Calculated properties

According to TM, the point defect W$_{\mathrm{Zr}}$ in PdIr$_{2}$Zr (P4/mmm, no. 123) (1-in-8 replacement) (remark: doubtful: it includes the strain energy of another functional's geometry) has a substitution energy of 2.0 eV.